ωB97M-V/C-PCM//B3LYP-D4 gives the Si(GeH3)3-GeH3 + H2SO5 reaction in water (Si–Ge bond oxidation, cluster model of SiGe) (extra explicit H2O: 3, etchant: 1 M and preassociated, oxidation: single-step) (remark: this method missed its lab check; the change with temperature is unreliable; probably too high, as this functional overestimates saddles with a long O-O bond; ωB97M-V's barriers for Ge and SiGe are far above those from measured etch rates) a decadic logarithm of the Eyring–Polanyi rate per bond in s⁻¹ at 80 °C with the pre-formed etchant complex at 1 mol dm⁻³ of -11.1 and a decadic logarithm of the Eyring–Polanyi rate per bond in s⁻¹ at 130 °C with the pre-formed etchant complex at 1 mol dm⁻³ of -9.2.